First-principles data

Crystal; Symmetry; Functional; Result
Cu4 Ge1 P8; I4₁/a; r2SCAN; "electron density of states mass 0.56 m_e; effective density of conduction states at 300 K 1.1e+19 per cm³; distance to the next conduction band 0.16 eV; hole mass 0.93 m_e; hole density of states mass 3.5 m_e; effective density of valence states at 300 K 1.7e+20 per cm³"
K2 Mn1 Te2; Ibam; r²SCAN+rVV10; "electron density of states mass 5.1 m_e; effective density of conduction states at 300 K 2.9e+20 per cm³; distance to the next conduction band of its spin 0.00 eV; hole mass 4.5 m_e; hole density of states mass 6.9 m_e; effective density of valence states at 300 K 4.6e+20 per cm³"
Ba3NiRu2O9; P63/mmc; r²SCAN+U; "electron density of states mass 7.5 m_e; effective density of conduction states at 300 K 5.2e+20 per cm³; distance to the next conduction band of its spin 0.00 eV; hole mass 6.3 m_e; hole density of states mass 10 m_e; effective density of valence states at 300 K 8.1e+20 per cm³"
F5 Fr1 Tl4; C2/m; r2SCAN; "electron density of states mass 1.5 m_e; effective density of conduction states at 300 K 4.8e+19 per cm³; distance to the next conduction band 0.52 eV; hole mass 1.4 m_e; hole density of states mass 3.6 m_e; effective density of valence states at 300 K 1.7e+20 per cm³"